Simulation summary

At the r²SCAN+rVV10 level, a (100) slab of SrBi3 [Pm-3m] (terminated by 2 Bi over SrBi) shows a workfunction of 4.46 eV. At the HSE06 level, a pair made of Ga at the Al position and Y at the Al position (Ga_Al–Y_Al) in wurtzite AlN [P63mc] shows a binding energy of the complex for Ga_Al^{0} + Y_Al^{+} -> (Ga_Al-Y_Al)^{+} (energy cost of separating the pair) of 0.01 eV and a binding energy of the complex for Ga_Al^{0} + Y_Al^{0} -> (Ga_Al-Y_Al)^{0} (energy cost of separating the pair) of -0.01 eV.